hydroxylated monoclinic HfO2(-111), with 2.3 terminal OH and 2.3 bridging OH per nm², surface O atom (bonded to H and Hf, and to Hf of the adsorbate; 0.1 Å above the adsorbate-free surface's top heavy atom) beside the adsorbed product of the step O-H* + HfCl4 → O-HfCl3* + HCl, coverage 0.76 per nm² / r²SCAN on r²SCAN+rVV10 geometries (remark: the product may have lower forms) / ground-state QTAIM charge of O -1.32 e / atoms-in-molecules (AIM) charge on O with the core vacancy present and its charge counted -0.82 e
tBuOH adsorbed on α-cristobalite SiO2(101) with 4.9 single silanols per nm², 0.61 intact molecules per nm² / ωB97M-V//r²SCAN+rVV10 (remark: the same calculation in r2SCAN+rVV10 missed its lab check) / electronic adsorption energy ΔE_ads, exothermic negative -0.92 eV
amorphous form of InGaZnO4, Zn atom (bonded to 4 O; 2.10 Å from the defect) at an O vacancy holding one H (charge +1; as H on metal; the missing O was bonded to 1 In, 1 Ga and 1 Zn; nearest metals Ga at 1.8 Å, Zn at 2.1 Å, In at 2.4 Å, Zn at 3.0 Å and Ga at 3.5 Å) / r²SCAN (remark: not checked against measurements; a learned potential made the glass; includes a lasting rearrangement of the glass; without the cell's charged background, about 0.2 eV higher per unit of positive charge; with the core hole its sign may differ) / initial-state ΔBE(Zn 1s) vs. the Zn mean in the defect-free film 0.10 eV / initial-state ΔBE(Zn 1s) vs. the same atom without the defect 0.30 eV
amorphous Si3N4 with 4.3 NH2 and 4.3 NH per nm², reaction N-H* + Ru(tmm)(CO)3 → N-Ru(CO)3(tmm·H)* (Ru(tmm)(CO)3 = tricarbonyl(trimethylenemethane)ruthenium), 1.16 nm² cell, gas at 10 Pa / transition-state theory on optB88-vdW//r²SCAN+rVV10 (remark: r2SCAN+rVV10 missed its lab check on sticking probabilities; its edge-sharing tetrahedra may be unusually reactive; one patch of a glass that a learned potential made; the reference surface relaxed to a lower form; the saddle may be that of another motion; the slab has a lower form; with estimated vibrations) / decadic logarithm of the reverse reaction rate constant, k in s⁻¹, at 250 °C 6.4
C2H4 adsorbed on the Ru(0001) surface / detailed balance with unit sticking on RPBE//rev-vdW-DF2 (remark: the same calculation in rev-vdW-DF2 missed its lab check on binding energies) / log10(k_des/s⁻¹) at 200 °C 11.2 / log10(k_des/s⁻¹) at 300 °C 12.2 / log10(k_des/s⁻¹) at 400 °C 12.9
gas-phase reaction CuCp(PH3) → CuCp + PH3 / a collision-limit estimate on ωB97M-V//PBE0-D3(BJ) (remark: not checked against measurements) / log10 of an upper bound on the high-pressure rate constant in s⁻¹ at 200 °C -0.1 / log10 of an upper bound on the high-pressure rate constant in s⁻¹ at 300 °C 3.1 / log10 of an upper bound on the high-pressure rate constant in s⁻¹ at 400 °C 5.3
InCl3 adsorbed on bare CoSi2(111), ending in a Si-Co-Si trilayer, coverage 0.91 per nm², reacted: split into InCl2 (on Co and Si) and Cl (on Co and Si), 1 In-Cl bond opened / rev-vdW-DF2 (remark: not checked against measurements; counts from the monomer, though the vapour can be largely dimers; other products may be lower) / energy of reactive adsorption from the gas phase, negative for exothermic adsorption -2.51 eV
MoO3* dissociation to MoO2* + O* at the (321) surface of molybdenum / harmonic transition-state theory on r²SCAN+rVV10//rev-vdW-DF2 (remark: the same calculation in rev-vdW-DF2 missed its lab check on barriers) / log10 of the forward rate constant in s⁻¹ at 200 °C 11.9 / log10 of the forward rate constant in s⁻¹ at 300 °C 12.1 / log10 of the forward rate constant in s⁻¹ at 400 °C 12.2 / base-10 logarithm of the per-site reverse rate constant in s⁻¹ at 300 °C and unit coverages 2.9 / log10 of the reactive uptake coefficient per gas-surface collision at T = 300 °C 0.0
otherwise H-terminated Si(001)-(2×1) with rebonded SB steps, reaction SiH3* + H* → SiH2* + H2(g) (elimination from an adsorbed fragment; the group's H leaves with the other site's H) at two neighbouring rebonded atoms at a step's foot (Si-SiH3 and Si-H), slab model with a 4.73 nm² lateral cell / HSE06-D3(BJ)//r²SCAN+rVV10 with a CCSD(T) cluster correction (remark: not checked against measurements) / reaction energy to the separated products 1.33 eV / energy of reaction to the adsorbed products (desorption not included) 1.26 eV / energy cost of desorbing the gaseous product from the surface 0.07 eV
Rh(CH2CHCH2)3 adsorbed on Rh(111) precovered with 3.8 NH per nm², 1.57 nm² cell / r²SCAN+rVV10//rev-vdW-DF2 (remark: the same calculation in rev-vdW-DF2 missed its lab check on clean surfaces; the slab's lower magnetic state isn't used) / adsorbate binding energy (negative = attractive) -1.31 eV